DFT results

r²SCAN run on low-density a-InGaZnO4 (ρ = 5.24 g/cm³), O atom (bonded to 2 Ga and 1 Zn; 3.52 Å from the defect) at an O vacancy holding one H (charge -1; as H on metal; the missing O was bonded to 1 In and 2 Zn; nearest metals Zn at 1.9 Å, In at 2.4 Å, Zn at 2.8 Å, Ga at 3.2 Å and Ga at 3.4 Å) (remark: such values missed their lab check; a learned potential made the glass; metals trap two of the electrons, and in HSE06 such forms are almost never as stable as charge +1) finished: C_Q (e²qQ/h) of ¹⁷O = 4.08 MHz, quadrupole asymmetry parameter η = 0.56
LDA run on Si-substituted Pbca Hf0.5Zr0.5O2 (antipolar orthorhombic), Si/(all cations) = 6.25%, 0 GPa, Hf15Zr15Si2O64 quasirandom supercell, single configuration (remark: not checked against measurements) finished: calculated energy band gap (counting any defect levels) = 3.60 eV
r²SCAN run on LiPt in P-6m2, r2SCAN-relaxed structure finished: a-axis ρ₀λ figure of merit in the constant-mean-free-path approximation = 7.17 ×10⁻¹⁶ Ω m², product of bulk resistivity and electron mean free path for current along c, with constant mean free path = 33.4 ×10⁻¹⁶ Ω m², resistivity times electron mean free path (same λ for all states, from the directional mean of the conductivity) = 9.72 ×10⁻¹⁶ Ω m²
rev-vdW-DF2 run on hydroxylated α-Al2O3(0001), with 15.3 bridging OH per nm², band of the bend of OH bonded to two Al and Hf (the higher in wavenumber of 2 such; 2 modes per cell) at the reacting site after the step O-HfCl3* + H2O → O-HfCl2(OH)* + HCl (earlier: HfCl4 binds at O-H and loses Cl as HCl), 1.4 nm² cell (remark: such values missed their lab check in r2SCAN+rVV10; the product may have lower forms) finished: intensity-weighted ⟨ν̃_harm⟩ = 1079 1/cm
transition-state theory on rev-vdW-DF2//r²SCAN+rVV10 run on amorphous SiO2 with a methylated surface, used as a model of SiOCH, having 2.8 Si-CH3 and 1.4 OH per square nanometer, H2 adsorbed on a full inhibitor layer of CF3COOH (bound by CF3COOH + OH* → C2O2F3* + H2O; 0.7 per nm²), surface cell area 1.45 nm², p = 10 Pa (remark: r2SCAN+rVV10 missed its lab check on layers' densities and losses; one patch of a glass that a learned potential made; the slab may have a lower form) finished: log10 of the equilibrium fractional coverage by the intact molecule at 250 °C, ignoring reactions = -6.7
transition-state theory with Eckart tunneling on ωB97M-V//ωB97X-D3(BJ) run on gas-phase reaction Hf(CH3)2Cp2 + C6H5OH → Hf(OC6H5)(CH3)2Cp + CpH, second reactant: a molecular model of a phenolic hydroxyl; surface modeled: an oxidised carbon mask, or a resist (remark: not checked against measurements; part of the path wasn't followed, so the barrier may be higher) finished: base-10 logarithm of the high-pressure-limit probability of reaction per collision at 100 °C = -16.2, base-10 logarithm of the high-pressure-limit probability of reaction per collision at 200 °C = -14.3, base-10 logarithm of the high-pressure-limit probability of reaction per collision at 300 °C = -13.0, base-10 logarithm of the high-pressure-limit probability of reaction per collision at 400 °C = -12.1
PBEsol run on otherwise H-covered 4H-SiC(11-20), band of the Si-H stretch of SiH bonded to three C (the higher in wavenumber of 2 such; 2 modes per cell) at the reacting site after the step SiH4(g) → SiH3* + H* (at two bonded surface atoms (bare Si and bare C)), 1.1 nm² cell (remark: the product may have lower forms) finished: intensity-weighted ⟨ν̃_harm⟩ = 2133 1/cm
rev-vdW-DF2//r²SCAN+rVV10 run on bare W(110), reaction SiMe2Cl2 → SiC2H6* + Cl* + Cl* (SiMe2Cl2 = dichlorodimethylsilane), 1.13 nm² cell (remark: not checked against measurements) finished: reaction energy from the separated reactants to the adsorbed products, with the surface annealed = -3.22 eV
rev-vdW-DF2 on r²SCAN+rVV10 geometries run on SiBCN (amorphous, 8 at% H, model formula Si28B24N54C8H10), reaction Si-C + NH3 → Si-NH2 + H-C of one molecule with one Si-C bond, a single typical 1.88 Å bond between the attacked Si (bound to 3 N, 1 C) and the leaving C (bound to 1 B, 3 Si, angles to the bond 77°, 99°, 115°) (remark: barely checked against measurements; the glass is a bond-switching model; other bonds change too; this glass's gap and easiest reactions may be those of defects; probably about 0.2 eV too low, to judge by coupled cluster on molecules; the highest of 2 saddles; the H passes by way of another atom; includes the molecule's move from another atom, where it may react more easily; a higher saddle may lie on the way; the search may have missed a lower form) finished: E_act with respect to the molecule's most favorable state next to the bond = 3.66 eV
B2GP-PLYP-D3(BJ)//ωB97X-D3(BJ) run on process HfCl3(NC4H8)(g) + e⁻ → HfCl3(g) + NC4H8⁺(g, rearranged) + 2e⁻, ligand: pyrrolidino (remark: not checked against measurements) finished: minimum energy thermochemically required for the reaction at 0 K = 9.52 eV
r²SCAN+rVV10//rev-vdW-DF2 run on SiHI2 on the Ni/Si-terminated NiSi(010) surface (b < a < c setting) (remark: the same calculation in rev-vdW-DF2 missed its lab check; a bond is so stretched that an adsorbate may be little more than its pieces; some starts fell apart, so it may be short-lived) finished: reaction energy to form it from the gases HI, SiH4 and H2 = -3.02 eV
ωB97M-V//ωB97X-D3(BJ) run on gas-phase dissociation MoCp(CO)3⁺ → Mo(CO)3⁺ + Cp (remark: not checked against measurements) finished: ΔE_diss(0 K) = 4.62 eV
ωB97M-V//ωB97X-D3(BJ) run on the gas-phase dissociative electron attachment e⁻ + IrOI2 → IrOI⁻ + I (remark: not checked against measurements; includes a large, rough spin-orbit shift; a ground state's spin is unsure) finished: minimum energy thermochemically required for the reaction at 0 K = -0.65 eV
HSE06 on r²SCAN geometries run on a-In–Ga–Zn–O with cation ratio In:Ga:Zn = 3:2:1, O atom (bonded to 2 In and 1 Ga; 3.30 Å from the defect) at an O vacancy (charge +2; the missing O was bonded to 3 In and 1 Ga; nearest metals In at 2.1 Å, In at 2.5 Å, In at 2.5 Å, Ga at 2.8 Å and Ga at 3.7 Å) (remark: such values missed their lab check; a learned potential made the glass) finished: C_Q (e²qQ/h) of ¹⁷O = 6.41 MHz
ωB97X-D3(BJ) run on gaseous GaH2(NiPr2)⁺, doublet, cation of: (diisopropylamido)dihydridogallium finished: stockholder (Hirshfeld) charge on Ga = 0.53 e, Hirshfeld charge on each terminal H atom bonded to the central Ga = -0.07 e, Hirshfeld charge on the diisopropylamido ligand = 0.62 e, Hirshfeld ρs(Ga) = 0.02, spin population (Hirshfeld) of each terminal hydrogen attached to the central gallium = 0.01, Hirshfeld spin population on the diisopropylamido ligand = 0.95
HSE06 run on Ge dangling bond back-bonded to three O atoms near the GeO2/Ge(111) interface, 5.9 Å into the amorphous GeO2 from interface 2, total charge 0, reaction: Ge• + H2 → Ge-H + H (remark: one path at one site in one model; not checked against measurements) finished: forward energy barrier = 1.10 eV, reverse barrier = 0.11 eV, energy of reaction (final minus initial state) = 0.99 eV
rev-vdW-DF2 run on Mo(NH2)Cp adsorbed on Mo/N-terminated β-Mo2N(001) (remark: this method missed its lab check) finished: formation energy taking Mo(s), CH4(g), NH3(g) and H2(g) as the reference states = 3.55 eV
r²SCAN+rVV10 run on GaN in the flat-layer P6_3/mmc-type hexagonal structure (planarity imposed), 41.7% of cation sites occupied by Y, 0 GPa, Ga28Y20N48 quasirandom supercell, single configuration (remark: the same calculation in HSE06 missed its lab check) finished: calculated energy band gap (counting any defect levels) = 1.60 eV
r²SCAN+rVV10//rev-vdW-DF2 run on elementary step H2* + F* ⟶ HF* + H* on F-precovered Mo(110) at 10.7 F per nm², cell cross-section 1.12 nm^2 (remark: the same calculation in rev-vdW-DF2 missed its lab check on clean surfaces' barriers; an adsorbed state may be short-lived; the layer rearranges into a higher form than its reference, and a lower one may exist; the layer has a lower arrangement that the search missed) finished: activation barrier with respect to the separately adsorbed reactants = 1.04 eV
rev-vdW-DF2//r²SCAN+rVV10 run on Co(CO)3(NO) on the hydroxylated (-111) facet of monoclinic-phase ZrO2 bearing 4.5 bridging OH nm⁻², associative (non-dissociative) adsorption at 0.75 nm⁻² (remark: not checked against measurements) finished: binding energy to the surface (negative if bound) = -0.45 eV
PBE0-D3(BJ)//ωB97X-D3(BJ) run on gaseous NiO, name: nickel monoxide (remark: the singlet is spin-contaminated, so the true gap is probably about twice this) finished: singlet–triplet electronic energy gap (ES − ET) = 0.44 eV
scalar-relativistic r²SCAN run on isolated neutral Mo–Sb diatomic system, energetically lowest electronic state obtained finished: excitation energy from the lowest to the next electron configuration found at 1.3 Å = 0.86 eV, excitation energy from the lowest to the next electron configuration found at 1.4 Å = 0.07 eV, excitation energy from the lowest to the next electron configuration found at 1.6 Å = 0.11 eV
HSE06 run on diamond cubic Si in Fd-3m, interstitial Fe next to interstitial H, charge +2, spin 3/2, about Cs symmetry, nucleus: Si with 4 Si at 2.36 to 2.41 Å and 1 Fe at 2.77 Å, 2.77 Å from the atom with the most spin, mean of 2 alike finished: net unpaired spin inside the atomic Voronoi polyhedron = -0.006 electrons, site-projected net spin of s character (PAW sphere) = 0.001 electrons, spin-up minus spin-down p occupation in the atom's PAW sphere = -0.003 electrons, Nd↑ − Nd↓ in the atom's PAW sphere = 0.002 electrons
r²SCAN run on a-In–Ga–Zn–O with cation ratio In:Ga:Zn = 1:3:6, Zn atom (with a share of the trapped electrons; neighbours O at 1.94, 1.94 and 2.37 Å; nearest metal Ga at 2.36 Å; 1.82 Å from the defect) at an O vacancy holding one H (charge -1; as H on metal; the missing O was bonded to 2 Ga and 2 Zn; nearest metals Ga at 1.3 Å, Zn at 1.8 Å, Zn at 2.0 Å, Zn at 3.1 Å and Ga at 3.6 Å) (remark: such values missed their lab check; a learned potential made the glass; metals trap two of the electrons, and in HSE06 such forms are almost never as stable as charge +1; includes a lasting rearrangement of the glass) finished: ⁶⁷Zn quadrupole coupling C_Q (eQV_zz/h) = 39.0 MHz, quadrupole asymmetry parameter η = 0.63